Calculated properties

Li4MnH6 (Im-3m); r²SCAN; highest spin moment in any atom-centred sphere 0.76 Bohr magnetons
Ge2AsTe6 (C2/c); r2SCAN+rVV10; orbital-resolved DOS at E_F for Ge 4s (eV⁻¹ per Ge atom) 0.18; orbital-resolved DOS at E_F for Ge 4p (eV⁻¹ per Ge atom) 0.098; orbital-resolved DOS at E_F for As 4s (eV⁻¹ per As atom) 0.084; orbital-resolved DOS at E_F for As 4p (eV⁻¹ per As atom) 0.11; orbital-resolved DOS at E_F for Te 5s (eV⁻¹ per Te atom) 0.011; orbital-resolved DOS at E_F for Te 5p (eV⁻¹ per Te atom) 0.48
rhombohedral PtCdBi2O6 (R3); r²SCAN; mean Bi Bader volume 18.7 Å^3; mean Cd Bader volume 14.0 Å^3; mean Pt Bader volume 12.9 Å^3; mean O Bader volume 12.5 Å^3
cubic Li3N12H36AsSe4 (I-43m); r2SCAN + spin-orbit coupling; r2SCAN gap with SOC 2.29 eV
tetragonal Fe4LaGe6 (I-42m); r²SCAN; number of 5d electrons per lanthanum atom in filled states 2.4; barycentre of the filled part of the La 5d band referenced to the Fermi energy -3.50 eV; number of 4f electrons per lanthanum atom in filled states 0.2; barycentre of the filled part of the La 4f band referenced to the Fermi energy -1.82 eV; number of 3d electrons per iron atom in filled states 7.0; barycentre of the filled part of the Fe 3d band referenced to the Fermi energy -2.22 eV
monoclinic InLa6Te5 (C2/m); r2SCAN+rVV10; maximum ρλ over the transport axes 26.1 ×10⁻¹⁶ Ω m²
hexagonal Ga2PtMg3Y3 (P-62m); r²SCAN; volume-normalized absorption cross section of a small nanosphere in water (400–700 nm) 22 μm²/μm³; volume-normalized absorption cross section of a small nanosphere in water (700–1350 nm) 6.5 μm²/μm³
hexagonal Sn3GaZr5 (P6_3/mcm); r²SCAN; ε_2^inter(0.5 eV) 36; ε_2^inter(0.75 eV) 35; ε_2^inter(1 eV) 23; ε_2^inter(1.25 eV) 18; ε_2^inter(1.5 eV) 18; ε_2^inter(2 eV) 19
monoclinic C15H16FeO2 (P2_1); r2SCAN+rVV10 shifted to the HSE06 gap; RI (long-wavelength limit) 1.72; electronic contribution to the dielectric constant 2.94; index of refraction at 589 nm 1.74; long-wavelength Δn 0.061; birefringence at 589 nm 0.074; Abbe no. 44
orthorhombic Ni3Fe (Cmmm); r²SCAN; C44 134 GPa; C55 51.4 GPa; C66 139 GPa
tetragonal PtRhCr2 (I-4m2); r²SCAN; number of 3d electrons per chromium atom in filled states 4.9; barycentre of the filled part of the Cr 3d band referenced to the Fermi energy -1.91 eV; number of 4d electrons per rhodium atom in filled states 8.3; barycentre of the filled part of the Rh 4d band referenced to the Fermi energy -2.70 eV; number of 5d electrons per platinum atom in filled states 8.9; barycentre of the filled part of the Pt 5d band referenced to the Fermi energy -3.85 eV
trigonal PdFeKF6 (P312); r2SCAN+U; number of 3p electrons per potassium atom in filled states 6.0; occupied K 3p band centre relative to the VBM -10.78 eV; number of 3d electrons per iron atom in filled states 5.5; occupied Fe 3d band centre relative to the VBM -6.26 eV; number of 4d electrons per palladium atom in filled states 8.3; occupied Pd 4d band centre relative to the VBM -1.44 eV